Calculated properties

cubic In₂O₃, interstitial H atom paired with O-site C (Hᵢ–C_O), q = +1
functional: r²SCAN
remark: such values missed their lab check
initial-state ΔEB(O 1s), defective minus perfect crystal, for a single atom 3.4 Å from the defect centre (lower signed value of 2 site types there): 0.08 eV
initial-state O 1s core-level shift (CLS, binding-energy scale) from pristine bulk for one atom in the shell 3.4 Å from the defect center, higher in value of the shell's 2 site classes: 0.49 eV
initial-state shift in O 1s core-electron binding energy (ΔCEBE) from its perfect-crystal value, for a single atom 4.0 Å from the defect center: 0.77 eV
initial-state shift in O 1s core-electron binding energy (ΔCEBE) from its perfect-crystal value, for a single atom 4.8 Å from the defect center: 0.54 eV

gas-phase reaction InCl3(PMe3) → InCl3 + PMe3
functional: ωB97M-V//PBE0-D3(BJ)
remark: this method missed its lab check
bond dissociation enthalpy at 298 K: 139.7 kJ/mol
ΔG_rxn at 298 K and 1 bar: 96 kJ/mol
ΔG_rxn at 500 K and 1 bar: 63 kJ/mol
ΔG_rxn at 700 K and 1 bar: 30 kJ/mol

GaAs (gallium arsenide), interstitial N atom (Nᵢ), charge -1, atom: N with 1 As at 1.84 Å and 2 Ga at 1.87 to 1.91 Å, part of the defect
functional: r²SCAN
ground-state q_Bader(N): -1.38 e

amorphous Al2O3 with 7.2 OH per nm², reaction O-H* + MoOF4 → O-MoOF3* + HF at a full inhibitor layer of (dimethylamino)trimethylsilane (bound by SiMe3(NMe2) + H* → SiC3H9* + C2H7N; 2.7 per nm²), 1.11 nm² cell, gas at 10 Pa
functional: transition-state theory on HSE06-D3(BJ)//r²SCAN+rVV10
remark: not checked against measurements; one patch of a glass that a learned potential made; the slab has a lower form; with estimated vibrations
log10 of the site-normalized net reaction rate in s⁻¹ at 250 °C, with competing channels neglected: -3.7
log10 of the site-normalized net reaction rate in s⁻¹ at 400 °C, with competing channels neglected: -2.9
log10 of the site-normalized net reaction rate in s⁻¹ at 550 °C, with competing channels neglected: -2.3

O_i in low-density a-InGaZnO₄ (ρ = 5.24 g/cm³), at a site where it rests at charge 0 as a peroxide ion, with O bonded to Ga at 1.93 Å, In at 2.28 Å, and O bonded to Zn at 1.96 Å, In at 2.22 Å, Fermi level at the conduction band minimum, against ½O2
functional: HSE06
remark: a learned potential made the glass; not checked against measurements, and a related check on crystals missed; a single hole may be bound too weakly; one site in one model; a lower form of another sort isn't counted
charged-state formation energy (q = -1): 0.56 eV

the intrinsic stacking fault on (111) in a random zinc-blende Cd0.5Hg0.5Te alloy, without segregation
functional: r²SCAN
remark: this method missed its lab check
fault energy per unit area: 16.0 mJ/m²

Ta(CH3O)3 adsorbed on N-terminated ε-TaN(10-11)
functional: rev-vdW-DF2
sum of net atomic Bader charges over the adsorbate: -0.11 e
ΔΦ upon adsorption (1 adsorbate per 1.12 nm²): -1.10 eV
highest unscaled harmonic adsorbate frequency ω_max: 3016 1/cm

Si(001)-2×1 with all other surface sites capped by H, band of the C-C stretch of CH bonded to C and Si (one mode per cell) at the reacting site after the step C2H2(g) → C2H2* (at the two atoms of one dimer (bare Si and bare Si)), slab model with a cell area of 2.4 nm²
functional: PBEsol
remark: the product may have lower forms
avg. bond length (stretching bonds): 1.356 angstrom

RuH₂(PF₃)₂* → RuH(PF₃)₂* + H* step on ruthenium/silicon-terminated CsCl-type RuSi(110)
functional: harmonic transition-state theory on r²SCAN+rVV10//rev-vdW-DF2
remark: the same calculation in rev-vdW-DF2 missed its lab check on barriers
log10 of the forward rate coefficient in s⁻¹ at 200 °C: 8.3
log10 of the forward rate coefficient in s⁻¹ at 300 °C: 9.1
log10 of the forward rate coefficient in s⁻¹ at 400 °C: 9.7
log10 kb (s⁻¹ per site, unit coverages) at 300 °C: 10.2

gas-phase reaction Hf(CH3O)3Cp + B(OH)(OSiH3)2 → Hf(OB(OSiH3)2)(CH3O)3 + CpH, second reactant: a molecular model of boron's hydroxyl; surface modeled: silica
functional: ωB97X-D3(BJ)
distance between the Hf and C atoms of the reacting bond in the first reactant: 2.51 angstrom
Mayer bond order (MBO) of the reactive Hf–C bond in the first reactant: 1.56
atomic charge of Hf in the first reactant from Hirshfeld population analysis: 0.73 e
H–O bond length (reacting bond, second reactant): 0.96 angstrom
Mayer bond order of the reacting H-O bond in the second reactant: 0.91

bare Mo(110), reaction MoO2Cl2 → MoO2Cl* + Cl* at a full inhibitor layer of benzaldehyde (bound by benzaldehyde → C7H5O* + ½ H2; 2.0 per nm²), 1.54 nm² cell
functional: rev-vdW-DF2//r²SCAN+rVV10
remark: not checked against measurements; the inhibitors move aside, over an unknown barrier
ΔE_rxn (separated reactants → adsorbed products): -1.24 eV

H₂_ads → 2 H_ads on Rh(111) (preadsorbed Cp, 2.5 nm⁻²), periodic surface cell of 1.57 square nanometres
functional: rev-vdW-DF2
remark: this method missed its lab check on clean surfaces' barriers; the top lies below the separated reactants or products
reverse barrier height, Eb,rev, from products at infinite separation on the surface: 0.67 eV
energy of the activated complex relative to the reactant in the gas phase: -0.24 eV

a-Si₃N₄ with 4.3 NH₂/nm² and 4.3 NH/nm², surface Si atom (bonded to 3 N, and to O of the adsorbate; 2.4 Å below the adsorbate-free surface's top heavy atom) beside reacted W(CO)6 (inserted into a surface Si-N bond), surface coverage 0.86 nm⁻²
functional: r²SCAN ΔSCF on r²SCAN+rVV10 geometries
remark: its lab check passed, but had no case like this; one small patch, and a learned potential made the glass; the surface is metastable, as it has a lower form; other products may be lower
Si 2p3/2 core ionization energy (relative to the vacuum level of the surface with no adsorbate, calibrated using one experimental peak): 105.37 eV
Si 2p3/2 CLS relative to the substrate component: 0.14 eV
initial-state Si 2p3/2 chemical shift referenced to the substrate signal: 0.07 eV
final-state relaxation term in BE(Si 2p3/2) − BE(substrate Si 2p3/2): 0.07 eV

dried non-crystalline SiO₂ featuring exposed, strained Si sites and free OH groups at an areal density of 1.4 nm⁻², reaction Ru(tmm)(CO)3 → Ru(tmm)(CO)2* + CO (Ru(tmm)(CO)3 = tricarbonyl(trimethylenemethane)ruthenium) at a full inhibitor layer of aniline (bound by aniline → C6H6N* + H*; 1.4 per nm²), less one molecule per cell,, 1.45 nm² periodic slab model
functional: HSE06-D3(BJ)//r²SCAN+rVV10
remark: not checked against measurements; one patch of a glass that a learned potential made; the slab has a lower form
ΔE_rxn (separated reactants → adsorbed products): 0.34 eV
reaction energy including product desorption, relative to the separated reactants: 0.54 eV

the gas-phase reaction TaF4(SMe) → TaF4 + SMe
functional: a collision-limit estimate on ωB97M-V//PBE0-D3(BJ)
remark: not checked against measurements
log₁₀ of the upper-bound high-pressure-limit rate coefficient in s⁻¹ at 200 °C: -15.4
log₁₀ of the upper-bound high-pressure-limit rate coefficient in s⁻¹ at 300 °C: -9.4
log₁₀ of the upper-bound high-pressure-limit rate coefficient in s⁻¹ at 400 °C: -5.3

Al₃Nb intermetallic (#139), vacancies created by randomly removing Nb atoms, DO22 structure, 12.0 defects/100 lattice sites = 48% of Nb positions
functional: PBEsol
remark: a cell changed shape, which a film might not allow
density of states at the Fermi level: 0.37 states/(eV atom)

AlH₂I* → AlHI* + H* on the Al-terminated Al₃Ti(110) surface
functional: harmonic transition-state theory on r²SCAN+rVV10//rev-vdW-DF2
remark: the same calculation in rev-vdW-DF2 missed its lab check on barriers
log10 of the forward rate coefficient in s⁻¹ at 200 °C: 9.3
log10 of the forward rate coefficient in s⁻¹ at 300 °C: 10.0
log10 of the forward rate coefficient in s⁻¹ at 400 °C: 10.6
log10 kb (s⁻¹ per site, unit coverages) at 300 °C: 10.3
log10 of the reactive sticking probability at 300 °C: 0.0

amorphous-phase Si₂N₂O, reaction Si-O + HBr → Si-Br + H-O of one molecule with one Si-O bond, search over bonds of this kind, lowest result
functional: rev-vdW-DF2 on r²SCAN+rVV10 geometries
remark: the same calculation in r2SCAN+rVV10 missed its lab check on reaction energies; a learned potential made the glass; the attacked bond doesn't fully break
ΔrE relative to the infinitely separated molecule and glass, negative if exoergic: -0.09 eV

GaN (gallium nitride), Ga-site K (K_Ga), N↑ − N↓ equivalent to 2 μB at q = 0 and 1 μB at q = -1
functional: r²SCAN
remark: the spin is unsure; such barriers missed their lab check, and real ones can be far lower
Eb,n (classical, CC diagram, q = 0 before capture): 2.43 eV
electron capture barrier from Marcus theory (initial charge state 0): 1.30 eV
Marcus activation energy for hole capture by the defect in charge state -1: 0.11 eV

the gas-phase reaction [Cu(NMe2)]2 → 2 Cu(NMe2)
functional: a collision-limit estimate on CCSD(T)//PBE0-D3(BJ)
remark: not checked against measurements
log₁₀ of the upper-bound high-pressure-limit rate coefficient in s⁻¹ at 200 °C: -9.9
log₁₀ of the upper-bound high-pressure-limit rate coefficient in s⁻¹ at 300 °C: -4.7
log₁₀ of the upper-bound high-pressure-limit rate coefficient in s⁻¹ at 400 °C: -1.1

bare TiN(100) slab, reaction Mo(PhEt)2 → Mo(PhEt)* + PhEt* (Mo(PhEt)2 = bis(ethylbenzene)molybdenum) at a full inhibitor layer of acetylacetone (enol) (bound by Hacac → C5H7O2* + ½ H2; 3.4 per nm²), less one molecule per cell,, lateral cell area 1.78 nm², under 10 Pa of gas
functional: transition-state theory on r²SCAN+rVV10
remark: not checked against measurements; from a constrained structure, not a true saddle; its electronic state is in doubt; with estimated vibrations
log₁₀ of the Arrhenius prefactor for the surface reaction starting from the adsorbed state, in s⁻¹, at 250 °C: 12.8
log10 of the first-order rate constant for reaction of the adsorbed species, in s⁻¹, at 250 °C: -38.4

m-ZrO₂, zirconium–oxygen divacancy (v_Zr–v_O), ground-state configuration in each charge state
functional: r²SCAN
remark: not checked against measurements
charge-state -2 relaxation volume, Fermi level pinned to the valence band edge: 4.6 Å^3
defect relaxation volume in charge state -2 at EF = E_CBM: 4.4 Å^3
slope of defect formation energy vs. (001) biaxial tensile strain, charge state -2, Fermi level at VBM: -120 meV/%
rate of change of formation energy with axial tensile strain, stress applied along [100] only, charge -2, electron chemical potential at the valence band maximum: -91 meV/%

process MoO₂Cl₂(AsH₃)(g) + e⁻ → MoOCl₂(AsH₃)(g) + O⁺(g) + 2e⁻
functional: PBE0-D3(BJ)//ωB97X-D3(BJ)
remark: not checked against measurements; a ground state's spin is unsure
thermodynamic threshold energy at 0 K: 19.26 eV

Al₃Lu intermetallic (#221), vacancies created by randomly removing Al atoms, 8% of Al sites, equivalent to 5.8 per 100 total lattice sites, no thermal vibrations, isotropic average
functional: LDA + Kubo-Greenwood on PBEsol geometries
remark: not checked against measurements
ρ0: 67.4 μΩ-cm
ratio of residual resistivity ρ0 to defect content: 12 μΩ cm per % of sites